ordered In<sub>0.8</sub>Ga<sub>0.2</sub>P (space group I-4) / r²SCAN / magnetic moment per atom 0.0 μ_B/atom